DFT results

r²SCAN+D4 predicts that the (010) surface of In4AlP3Sb2 (space group R3m) (6.4 Å film) has an electron affinity of 4.59 eV.
revPBE gives the (001) surface of monoclinic LaTaO4 (space group P21/c) (3.8 Å film) a calculated smallest direct gap of 4.250 eV.